First-principles data

Within r2SCAN, Cs2SrTi2O6 [I4/mmm] is found to have a G of 32 GPa and a modulus of elasticity of 80 GPa. CaCoSi [P4/nmm] was studied in r2SCAN, where its enthalpy of formation equals -0.48 eV atom⁻¹. the rock salt scandium(III) nitride (100) surface [Fm-3m] was studied in r2SCAN, where its ionization potential (IP) equals 3.69 eV. Mo2GaAlGe2 [C2] was studied in r2SCAN, where its density equals 8.01 g/cm³, its decomposition energy (negative if stable) equals 23 meV per atom, its atomization energy per atom equals 4.43 eV atom⁻¹ and its total DOS at the Fermi energy equals 0.60 per eV per atom. Ca4Al6O13 (C4A3) [I-43m] was studied in r²SCAN+rVV10, where its calculated bandgap equals 4.44 eV. Within r2SCAN, YBiO2Cl2 [P4mm] is found to have a net magnetic moment μ of 0.00 μ_B/atom. Within HSE06, Li6TeS2 [P3112] is found to have a net magnetic moment μ of 0.00 μ_B/atom. Within HSE06, In4TeSe3 [R3m] is found to have a calculated minimum direct band gap of 1.10 eV. Within r2SCAN, TaNbC [P-3m1] is found to have a bulk modulus of 253 GPa. InAs3O6 [P21] was studied in r2SCAN, where its net magnetic moment μ equals 0.00 μ_B/atom. Within r2SCAN, Li3Ge [R-3m] is found to have a net magnetic moment μ of 0.00 μ_B/atom. SiSe2 (silicon(IV) selenide) [I41/acd] was studied in r2SCAN, where its calculated minimum direct band gap equals 2.45 eV. Within r²SCAN+rVV10, MoB4 [P63/mmc] is found to have a calculated bandgap of 0.00 eV. MoN2 (molybdenum dinitride) [P63/mmc] was studied in r²SCAN+rVV10, where its net magnetic moment μ equals 0.00 μ_B/atom. Within r2SCAN, PdAg7 [Fm-3m] is found to have a G of 35 GPa and a modulus of elasticity of 95 GPa. Within r2SCAN, CuAsTe [P21/m] is found to have a volume per atom of 26.4 A^3/atom. Tl15Sr16AuBr32Cl16 [P2] was studied in HSE06, where its calculated bandgap equals 4.25 eV. Cu2GeO3 [P63/mmc] was studied in HSE06, where its calculated bandgap equals 2.94 eV. the Ba2ZnHfSnO3 (001) surface [P4/nmm] was studied in r2SCAN, where its surface energy equals 0.50 J/m2. Within r2SCAN, Ga2Ge2O7 [P-1] is found to have a net magnetic moment μ of 0.00 μ_B/atom. La4CuAl3O12 [R-3c] was studied in r2SCAN (remark: the magnetic order is undecided), where its net magnetic moment μ equals 0.10 μ_B/atom. Within BEEF-vdW against the same mixture relaxed again, Zr3Al2 [P42/mnm] (compare: mixture) is found to have a BEEF-vdW decomposition energy ΔE_d (compound minus competing-phase mixture) of 34 meV per atom. A (001) slab of BaSO4 (barium sulphate) [Pnma] was studied in r2SCAN, where its surface energy equals 0.41 J/m2. Within LDA, the Au5Bi2Sb4 (0001) surface [P-3m1] is found to have a work function Φ of 4.16 eV.